Within PET-OMat-S (machine-learned potential), Ti$_3$ZrC$_2$S$_2$ (No. 156) is found to have a volume per atom of 13.3 Å3/atom. Within DFT (LDA), the (010) copper indium disulfide surface (No. 33) (film thickness 7.7 Å) (remark: doubtful: it includes the strain energy of another functional's geometry) is found to have a γ$_{surf}$ of 0.63 J m-2.